According to LDA, BaSr₂Ti₃O₉ (space group P-3m1) has an average volume per atom of 11.8 A^3/atom.

According to CHGNet 0.3.0 (machine-learned potential), RuWO₅ (space group Amm2) has an average volume per atom of 13.5 A^3/atom.

At the SevenNet-0 (machine-learned potential) level, VSiGe (space group F222) shows an average volume per atom of 13.9 A^3/atom.

At the PET-OMAD-S (machine-learned potential) level, AuIn₂Sn₂ (space group Fmm2) (remark: doubtful) shows an average volume per atom of 23.8 A^3/atom.

According to PBE+D3(BJ), Nb₂W₂S₅TeSe₂ (space group Pm) has an average volume per atom of 19.6 A^3/atom.

According to PBE, Sb₂AsNF (space group C2/m) has an average volume per atom of 21.9 A^3/atom.

According to PBE, Ge₂TeSe (space group Pm) has an average volume per atom of 26.2 A^3/atom.

According to LDA, Mg2CdZnS2O2 (space group Pm) has an average volume per atom of 16.5 A^3/atom.

According to SevenNet-l3i5 (machine-learned potential), PtPdTe₄ (space group P2₁/c) has an average volume per atom of 25.1 A^3/atom.

At the PBEsol level, Y₃Sc₂InN₆ (space group Cm) shows an average volume per atom of 13.0 A^3/atom.

At the PBE level, L10 AgPd (space group P4/mmm) shows an average volume per atom of 16.4 A^3/atom.

According to MACE-MPA-0 (machine-learned potential), LaY₂TaO₇ (space group Cmcm) has an average volume per atom of 14.1 A^3/atom.